Calculated properties

compound, system, theory, remark, result
"Zn₂SnO₄ (P₄₁₂₂):Zr_Zn 12.5%, 3.1×10²¹ cm⁻³", "neutral dopant in a periodic supercell, site coordinated by 4 O, undoped r2SCAN lattice parameters, site symmetry 1, without SOC", LAK on r2SCAN geometries, "not checked against measurements; the host is distorted throughout the cell; another form is close in energy, and other methods may prefer it; the conduction band edge is ill-defined", shift of the lowest split CBM level upon doping -1.136 eV; spectral weight of the lowest level of the split conduction band edge 41 %; ΔE of the second-lowest split CBM level (doped minus undoped) 1.094 eV; spectral weight of the second-lowest level of the split conduction band edge 37 %
Mo-doped MgZnO₂ (Pmc2₁) with 3.12% of the Zn sites replaced by Mo (6.6×10²⁰ cm⁻³), "ordered alloy, periodic array of neutral dopants, at the undoped r2SCAN lattice, site symmetry 1, no spin-orbit coupling", r2SCAN meta-GGA, "not checked against measurements; another form is close in energy, and other methods may prefer it", doping-induced shift of the lowest majority-spin CBM sublevel -0.160 eV; spectral weight of the lowest majority-spin level of the split conduction band minimum 58 %; doping-induced shift of the second-lowest majority-spin CBM sublevel 0.152 eV; spectral weight of the second-lowest CBM-derived level (majority spin) 39 %
oxygen-doped 4H-SiC (P6_3mc) containing 3.0×10²¹ cm⁻³ of substitutional O_Si (6.25% of that sublattice), "neutral impurity under periodic boundary conditions, cubic-like (k) site surrounded by 4 C, site-symmetry group m (Cs), cell held at the undoped r2SCAN lattice, without spin-orbit coupling", HSE06 on r2SCAN geometries, "not checked against measurements; the structure may be peculiar to so small a cell; another form is close in energy, and other methods may prefer it", shift of the lowest split CBM level upon doping 0.025 eV; spectral weight of the lowest level of the split conduction band edge 24 %; ΔE of the second-lowest split CBM level (doped minus undoped) 0.262 eV; spectral weight of the second-lowest level of the split conduction band edge 26 %; energy shift upon doping of the third-lowest level of the split conduction band minimum 0.425 eV; weight of the third-lowest level split from the CBM 17 %
γ-InSe:Ge (R3m) with 3.12% of In replaced by Ge (5.3 × 10^20 cm^-3), "bulk layered, fixed cell of the undoped crystal (r2SCAN+rVV10), periodic neutral dopants, upper-half site (along z) with 3 Se and 1 In nearest neighbors, 3m site, SOC excluded", TASK on r2SCAN+rVV10 geometries, "not checked against measurements; another form is close in energy, and other methods may prefer it; the conduction band edge is ill-defined", doping-induced shift of the lowest majority-spin CBM sublevel -0.564 eV; spectral weight of the lowest majority-spin level of the split conduction band minimum 35 %; doping-induced shift of the second-lowest majority-spin CBM sublevel 0.179 eV; spectral weight of the second-lowest CBM-derived level (majority spin) 62 %
"ZnTe:Ga (F-43m, N_Ga = 5.6×10²⁰ cm⁻³, 3.12% of Zn sites)", "regular array of uncharged dopant atoms, r2SCAN+rVV10-optimized cell of the undoped host, spin-orbit effects omitted", TASK on r2SCAN geometries, not checked against measurements; the conduction band edge is ill-defined, shift upon doping of the lowest component of the split minority-spin CBM -0.504 eV; spectral weight of the lowest level of the split conduction band edge (minority spin) 22 %; energy of the second-lowest minority-spin CBM-derived level relative to the undoped CBM 0.038 eV; spectral weight of the second-lowest minority-spin level derived from the conduction-band edge 74 %
InGaZnO4 (R3m) with Se on 11.1% of the Ga sites (1.4×10²¹ cm⁻³), "crystal with Ga and Zn in separate layers, periodic array of neutral dopants, at the undoped r2SCAN lattice, site symmetry m, no spin-orbit coupling", TASK on r2SCAN geometries, "not checked against measurements; another form is close in energy, and other methods may prefer it", shift upon doping of the lowest component of the split minority-spin CBM -2.719 eV; spectral weight of the lowest level of the split conduction band edge (minority spin) 10 %; energy of the second-lowest minority-spin CBM-derived level relative to the undoped CBM 0.350 eV; spectral weight of the second-lowest minority-spin level derived from the conduction-band edge 83 %
β-phase Ga₂O₃ (C2/m) at a doping level of 1.6×10²¹ cm⁻³ (Ta substituting for 4.17% of the Ga atoms), "charge-neutral periodic doping, site bonded to 6 oxygen atoms, cell fixed to the undoped r2SCAN lattice, dopant site symmetry m, no spin-orbit interaction", TASK on r2SCAN geometries, "not checked against measurements; dopant states pin the Fermi level, so the carrier count is an estimate", doping-induced shift of the lowest majority-spin CBM sublevel -0.243 eV; spectral weight of the lowest majority-spin level of the split conduction band minimum 24 %; doping-induced shift of the second-lowest majority-spin CBM sublevel 0.064 eV; spectral weight of the second-lowest CBM-derived level (majority spin) 73 %
"Ge:Mg (Fd-3m, [Mg] = 3.4×10²⁰ cm⁻³, 0.781% of Ge sites)", "neutral dopants in a periodic supercell, undoped r2SCAN lattice parameters, without SOC, CBM taken at L", LAK on r2SCAN geometries, not checked against measurements, shift of the lowest split CBM level upon doping 0.025 eV; spectral weight of the lowest level of the split conduction band edge 84 %; ΔE of the second-lowest split CBM level (doped minus undoped) 0.128 eV; spectral weight of the second-lowest level of the split conduction band edge 12 %